Computed values

hybrid DFT (HSE06) gives ClF·HF (No. 4) a calculated minimum direct energy gap of 4.71 eV.
hybrid DFT (HSE06) predicts that SiSeBr2 (Pna21) has a calculated minimum direct energy gap of 4.72 eV.